Computed values

| Compound | Case | Method | Remark | Core-level O 1s binding-energy shift (relative to its element's mean in the defect-free film) [eV] |
|---|---|---|---|---|
| low-density amorphous InGaZnO4 (4.75 g/cm³) | O atom (neighbours Ga at 1.91 Å (which has 4 O), In at 2.14 Å (5 O), Zn at 2.20 Å (3 O), In at 2.21 Å (4 O); 2.54 Å from the defect) at an O vacancy holding one H (charge +1; as H on metal; the missing O was bonded to 1 In, 1 Ga and 2 Zn; nearest metals Zn at 1.7 Å, Zn at 1.9 Å, Ga at 2.2 Å, In at 2.5 Å and Zn at 3.1 Å) | LAK ΔSCF on r2SCAN geometries | not checked against measurements; a learned potential made the glass; without the cell's charged background, about 0.2 eV higher per unit of positive charge | 0.83 |